Calculated properties

Formula & Space group & Case & Functional & Force from third-order IFCs as % of that from second-order IFCs at classical thermal displacements & % of heat-carrying phonon scattering from 4ph processes & Wigner coherence term as a percentage of total κ_L \\
\hline
Pb2Ge(SeO3)4 & P21/c & at 300 K & r²SCAN & 15 & 10 & 20 \\
Ba4GeI4 & C2/m, no. 12 & at T = 300 K & r2SCAN+rVV10 & 25 & 11 & 9 \\